DFT results

ScLuO3 [R-3c] / SevenNet-l3i5+D3(BJ) (machine-learned potential) (remark: without LO-TO splitting) / maximum zone-center phonon frequency (no LO-TO splitting): 632 cm⁻¹
CsRbSnF6 [P312] / r2SCAN / m_e*: 0.67 m₀
Ba2MnB2O6 [C2/m], FM ordering / HSE06 / maximum spin magnetic moment on a single atom: 4.599 μ_B
Sc4Ag2ZnAl [R-3m] / MS-PBEl (remark: doubtful: it includes the strain energy of another functional's geometry) / formation energy: -0.39 eV/atom
Ru5RhPt2 [P3m1] / PET-OMAD-S (machine-learned potential) / volume: 13.8 A^3/atom
C3ClN [P2_1/m] / r2SCAN+D3(BJ) / hole conductivity effective mass (directional harmonic mean): 1.471 m₀
ZrPt2 [Immm] / HSE06 (remark: without LO-TO splitting) / maximum zone-center phonon frequency (no LO-TO splitting): 165 cm⁻¹
PbH3Br [Cmc21], at 5 GPa / HSE06+D3 / a: 6.897 Å / length of lattice vector b: 5.485 Å / cell parameter along the c axis: 8.213 Å / calculated density: 6.202 g/cm3 / mean NN distance: 1.860 Å / smallest first-neighbour distance of bromine: 2.407 Å
PbZrO3 [Amm2], -0.75% uniaxial strain parallel to [001] / DD-r2SCANH / computed band gap E_g: 4.26 eV
Ga4Al2P3As3 [Pm], +1.2% uniaxial strain along [100] / PBEsol (remark: doubtful) / m_e*: 0.19 m₀
Hg2Zn3Se3Te2 [Cm] / PET-OMAD-S+D3(BJ) (machine-learned potential) / volume: 26.0 A^3/atom
PtRhCo8 [P4/m], +1% (001) biaxial strain / r2SCAN / volume: 11.9 A^3/atom
Sn6Al2PN [C2/m] / r2SCAN / N(E) within ~0.2 eV of E_F: 0.394 states/eV per atom
LiS [P6_3/mmc] / PBEsol / computed minimum direct band gap: 1.008 eV
ScNaV2O7 [C2] / r2SCAN-L / m_e*: 2.09 m₀
Y6PbGe3Si4 [P1] / PBEsol / volume: 21.4 A^3/atom
Zr4InBi [Cmmm], biaxially strained by +3% in the (100) plane, cell otherwise fixed / r2SCAN / mean NN distance: 3.131 Å / smallest first-neighbour distance of zirconium: 3.125 Å / d_max from Zr to its first coordination shell: 3.422 Å
C5H4N2O2 [P2_1/m], pressurized to 1 GPa / r2SCAN+D3(BJ) / d_max from C to its first coordination shell: 1.500 Å
Pd5Si [C2/m] / r2SCAN / N(E) within ~0.2 eV of E_F: 0.552 states/eV per atom
Pb2FeNbO6 [Fm-3m], +0.8% uniaxial strain parallel to [110] / HSE06 (remark: not the ground state) / maximum spin magnetic moment on a single atom: 4.244 μ_B / total energy per atom referenced to zero strain: 0.470 meV per atom / uniaxial stress σ (positive in tension): 1.765 GPa; vs expt.: unstrained PbFe0.5Nb0.5O3 (alloy, rhombohedral perovskite, R3): ordered moment 0.8 μB (polycrystal, for Fe, 77 K, neutron diffraction)
TiSiO4 [Pmmm], -1% (001) biaxial strain / PBEsol (remark: without LO-TO splitting) / maximum zone-center phonon frequency (no LO-TO splitting): 906 cm⁻¹
C9H6CrO3 [P21/m], at 3 GPa / HSE06+D3 / computed band gap E_g: 4.23 eV
CoNi3GeSi3 [R3] / SevenNet-l3i5 (machine-learned potential) / formation energy: -0.42 eV/atom
Pb6S5Se [C2/m], -1.6% uniaxial strain parallel to [100] / SevenNet-l3i5 (machine-learned potential) / volume: 27.5 A^3/atom